We ran r2SCAN+rVV10 on orthorhombic La10 Ni1 Sb5 [Pmc2_1] and found that its net spin moment (with spin-orbit coupling) is 2.28 μB per formula unit.
We ran r2SCAN meta-GGA on luzonite-type InGa3N4 and found that its field gradient Vzz (In) is 0.00 ×10²¹ V/m², its field gradient Vzz (Ga) is -3.10 ×10²¹ V/m², its field gradient's asymmetry (Ga) is 0.00, its quadrupole coupling size (Ga) is 12.8 MHz, its highest NQR line (Ga) is 6.42 MHz and its field gradient Vzz (N) is -1.27 ×10²¹ V/m².
When triclinic B6 In1 Mn1 O18 Sr6 [P-1] is calculated with r2SCAN+U, the electron effective mass is 38.00 m_e.
When triclinic C12H8Br2CuN2O5 [P-1] is calculated with r2SCAN+rVV10, the nearest neighbours (H–O) is 0.98 Å, the nearest neighbours (H–C) is 1.08 Å, the nearest neighbours (C–O) is 1.23 Å, the nearest neighbours (N–C) is 1.33 Å, the nearest neighbours (C–Br) is 1.89 Å and the nearest neighbours (Cu–O) is 1.92 Å.